First-principles data

According to DFT-r2SCAN, the dangling bond of a carbon antisite (top-layer silicon site, bonded to three carbon atoms) near the polar-face 4H-SiC–SiO2 interface of model 4 (0.9 Å into the 4H-SiC from interface 1, the Si face, (0001), of 4H-SiC against SiO2, total charge 0, reaction: C• + H2S → C-SH + H) (remark: one path at one site in one model; the released atom ends up bonded, not free; not checked against measurements) has an initial-state energy on the reaction path, measured from the bare neutral dangling bond and isolated H2S of 1.17 eV, an energy of the transition state with respect to the neutral dangling bond plus free H2S of 2.21 eV and a final-state energy on the reaction path, measured from the unreacted neutral dangling bond and isolated H2S of -0.09 eV.